Computed values

DFT-PBEsol gives Mn3Pt7 (C2/m) (-3% uniaxial strain along [010], other dimensions held) a total magnetic moment per atom of 1.19 μ_B/atom.
DFT-r2SCAN predicts that Ca2LaBiO6 (C2/m, #12) has a crystal density of 5.716 g/cm3, a nearest-neighbor distance averaged over all atoms of 2.182 Å, an a of 10.21 Å, a unit-cell edge length b of 6.050 Å, a unit-cell edge length c of 5.896 Å and a lattice angle β of the conventional cell of 123.3 °.